Computed values

At the HSE level, Al1 Ga1 N2 Ti4 (P-6m2) shows a formation energy of -1.27 eV/atom.

According to r²SCAN, Ca1 Zn5 (P6/mmm) has a formation energy of -0.27 eV/atom. Experiment gives it a formation enthalpy of -138.1 kJ/mol (ξ).

According to r²SCAN, Ir3 La6 Pt1 (P21/m) has a formation energy of -0.83 eV/atom.

According to B3LYP, Cd1 O24 Pb7 Ti8 (P4mm) has a formation energy of -2.53 eV/atom.

At the r²SCAN level, Co1 O7 Sc3 (Amm2) shows a formation energy of -2.83 eV/atom.

At the r²SCAN level, hexagonal antiperovskite Ba3BiN shows a formation energy of -1.04 eV/atom.

According to r²SCAN+U, Cu1 Nb1 O3 (C2/m) has a formation energy of -2.25 eV/atom.

According to r²SCAN, Nb1 W4 (R-3m) has a formation energy of -0.05 eV/atom.

At the r²SCAN level, Ir1 Ni1 Sm1 (Imma) shows a formation energy of -0.63 eV/atom.

At the r²SCAN+rVV10 level, chalcopyrite CuInTe2 shows a formation energy of -0.33 eV/atom. In experiments on it, the formation enthalpy is -107.1 kJ/mol.

At the HSEsol level, O9 Sc4 Sr3 (R3) shows a formation energy of -3.47 eV/atom.

According to GGA-PBEsol, Zr4CuO2 (Cmcm) has a formation energy of -1.66 eV/atom.

According to HSE, langasite-type Ba3Ga3TaSi2O14 has a formation energy of -2.78 eV/atom.

According to r²SCAN+rVV10, Mo2SeS3 (P63/mmc) has a formation energy of -0.93 eV/atom.

At the r²SCAN level, As2 Mn2 Ra1 (I4/mmm) shows a formation energy of -0.95 eV/atom.

According to r²SCAN, Ag2 Be1 Se4 Si1 (I-4) has a formation energy of -0.48 eV/atom.